Calculations on AlTaO4 (110) (C2/m) (10.9 Å thin film) with HSE06@PBE yield a calculated band gap of 5.7 eV.
Calculations on rock-salt ScN (Fm-3m) with GGA-PBEsol yield a formation energy of -2.1 eV per atom. Experiment gives it a formation enthalpy of -67.5 kcal/mol, or -1.46 eV/atom.
Calculations on Na4CuPdF8 (P-1) with PBEsol+U yield a largest spin moment on one atom of 0.769 μB.
Calculations on a sheet of Hf3S4Se2 (C2/m) (1-layer slab) with PBE+D3(BJ) yield a mean distance to the nearest neighbour of 2.561 Å, a height between the outermost atoms of 3.262 Å, a lattice constant a of 3.650 Å and a lattice constant b of 18.94 Å.